formula & space group & system & functional & distance from the Na atom to its nearest neighbour, As (charge -1) [Å] & displacement of the Na atom from the lattice site (charge -1) [Å] & distance from the Na atom to its nearest neighbour, As (charge -2) [Å] & displacement of the Na atom from the lattice site (charge -2) [Å] \\
\hline
ordered AlSb0.125As0.875 & F-43m & Na incorporated on the Al sublattice, ordered alloy, 16e Wyckoff site, 4-fold As coordination, average bond length 2.48 Å & DD-RSH-CAM & 2.68 & 0.16 & 2.66 & 0.02 \\